Simulation summary

At the DFT-r2SCAN level, HfZrCo2Cu2Zn2 (P-4m2) (remark: doubtful: it includes the strain energy of another functional's geometry) shows an E_form of -0.19 eV/atom.

At the MS0 level, Pt4S5Te3 (Pm) (+4.5% shear strain between [100] and [010]) shows a computed electronic band gap of 0.00 eV.

At the MACE-MPA-0 (machine-learned potential) level, barium platinate (P6_322) shows an E_form of -1.63 eV/atom.

At the DFT-r2SCAN level, Ni2Pd2TiZr2As4 (Pm) (+3% biaxial strain in the (001) plane, other dimensions held) shows an E_strained − E_unstrained of 25.89 meV per atom and a mean in-plane stress (negative in compression) of 7.834 GPa.

At the DFT-HSE06 level, AlGa3In4As8 (P-4m2) (+3% uniaxial strain along [110]) shows a mean ε_trans of -0.987 %.

According to HSE06+D3(BJ), WNb2MoSe8 (Pmm2) has an average DOS within approximately ±0.4 eV of the Fermi level of 0.344 states/eV per atom.

At the PET-OMat-S (machine-learned potential) level, PdPtCaGe2 (I-4m2) (on the lattice of CaCoPdGe2) shows a bulk modulus K of 124 GPa.

At the PBEsol+D3 level, CsKMgPb (P21/m) (remark: doubtful: it includes the strain energy of another functional's geometry) shows an E_form of -0.14 eV/atom.

At the DFT-r2SCAN level, CuCo (Pm-3m) shows an average DOS within approximately ±0.2 eV of the Fermi level of 0.866 states/eV per atom, a mean magnitude of the group velocity on the Fermi surface of 3.461 10⁵ m/s, a spin polarization near EF of -65.03 %, a c11 of 35.25 GPa, a c12 of 207.0 GPa and a c44 of -23.02 GPa.

According to DFT-r2SCAN, PdV5 (P4/mmm) has an average DOS within approximately ±0.2 eV of the Fermi level of 1.013 states/eV per atom.

At the DFT (LDA) level, Au2Pt9Cr (P4/mmm) (remark: doubtful: it includes the strain energy of another functional's geometry) shows an E_form of -0.03 eV/atom.

According to DFT-PBEsol, Pd4Co (I4/mmm) (spins parallel) has a unit-cell parameter a of 2.698 Å, a unit-cell parameter c of 18.97 Å, a ρ_calc of 11.65 g/cm^3 and a mean distance to the closest neighbouring atom of 2.625 Å.